Calculated properties

r²SCAN+SOC predicts that the (100) surface of Sr2AuCu (P21/m) (11.5 Å film) has a density of electronic states g(E) within roughly 0.2 eV on either side of the Fermi level of 0.469 states/eV per atom.